DFT results

- Ba2AsI (R3m, #160): vdW-DF3-opt1 calculated direct band gap 1.337 eV
- YLaSi2 (Amm2, #38), on the lattice of CaLaSi2: TM near-Fermi-level density of states (DOS, window half-width ≈ 0.2 eV) 0.707 states/eV per atom, ⟨vF⟩ 3.100 10⁵ m/s
- RbMgH2F (P4/mmm, #123): LDA atomic volume 12.8 A^3/atom
- Cd2AsI (I-42d, #122): HISS (remark: doubtful) orientationally averaged effective hole mass (harmonic average) 0.330 m0